First-principles data

Calculations on Tl$_3$Th (Pm-3m, no. 221) with isotropic Eliashberg theory in PBEsol, with spin-orbit coupling yield a T$_c$ obtained from the isotropic Eliashberg equations with spin–orbit coupling (SOC) of 1.0 K.